[DD-PBE0 on HSE06 geometries] monoclinic hafnium(IV) oxide, defect pair of tungsten replacing hafnium and scandium replacing hafnium, charge 0, spin 1/2, about C1 symmetry, nucleus: Hf with 7 O at 2.04 to 2.29 Å, 3.39 Å from the atom with the most spin (remark: hardly checked against measurements for such a metal; the isotropic part lacks core polarization): ¹⁷⁷Hf Fermi contact hyperfine interaction = 6.41 MHz, ¹⁷⁷Hf anisotropic hyperfine parameter b (A∥ = a + 2b) = 0.75 MHz